Simulation summary

Pd_1 on Al(111), no reaction with the surface
functional: GGA-PBEsol
remark: the same calculation in r2SCAN+rVV10 missed its lab check
binding energy against the free atom (positive if bound): 4.67 eV

a single Re adatom on Ta(110), unreacted with the surface
functional: GGA-PBEsol
remark: the same calculation in r2SCAN+rVV10 missed its lab check
binding energy against the free atom (positive if bound): 7.61 eV

individual Sn atom on an uncovered ZrN(100) substrate, no reaction with the surface
functional: GGA-PBEsol
remark: the same calculation in r2SCAN+rVV10 missed its lab check; the program warned about an electronic state
binding energy against the free atom (positive if bound): 3.70 eV

single Mg adatom on bare rutile TiO2(110), no reaction with the surface
functional: r2SCAN+rVV10
remark: this method missed its lab check; depends on the slab's thickness
binding energy against the free atom (positive if bound): 2.47 eV

Mn_1 on Rh(111), no reaction with the surface
functional: RPBE
remark: the same calculation in r2SCAN+rVV10 missed its lab check
binding energy against the free atom (positive if bound): 3.06 eV

individual Rh atom on an uncovered InP(110) substrate, surface reaction allowed
functional: r2SCAN+rVV10
remark: this method missed its lab check; it reacts with the surface, and a lower structure may well be missing
binding energy against the free atom (positive if bound): 4.81 eV

lone Bi adatom on W-terminated WC(0001) with nothing else adsorbed, no reaction with the surface
functional: RPBE
remark: the same calculation in r2SCAN+rVV10 missed its lab check
binding energy against the free atom (positive if bound): 3.48 eV

individual Fe atom on an uncovered GaAs(110) substrate, no reaction with the surface
functional: r2SCAN+rVV10
remark: this method missed its lab check
binding energy against the free atom (positive if bound): 2.80 eV